Compound	System	Theory	Remark	Initial-state contribution to the In 1s binding energy shift from the average over In atoms in the defect-free film [eV]	Initial-state In 1s core-level shift (CLS) from the same atom's binding energy in the pristine structure [eV]
amorphous InGaZnO4 of low density (5.24 g/cm³)	In atom (bonded to 5 O; to 6 O without the defect; 2.34 Å from the defect) at an O vacancy (charge 0; the missing O was bonded to 2 In and 2 Zn; nearest metals In at 1.5 Å, Zn at 2.3 Å, In at 2.3 Å, Zn at 3.3 Å and Ga at 3.4 Å)	r2SCAN	not checked against measurements; a learned potential made the glass; with the core hole its sign may differ	0.49	0.38